DFT results

## zinc-blende ZnS, O at an interstitial site
r²SCAN results
O–S nearest-neighbour bond length for charge +1: 1.59 Å

## cubic Zn<sub>4</sub>SeS<sub>3</sub> (P-43m), O at an interstitial site, chemically ordered alloy
DD-RSH-CAM results
O–S nearest-neighbour bond length for charge +2: 1.56 Å
O–S nearest-neighbour bond length for charge +1: 1.54 Å
O–S nearest-neighbour bond length for charge 0: 1.63 Å
O–Zn nearest-neighbour bond length for charge -2: 1.96 Å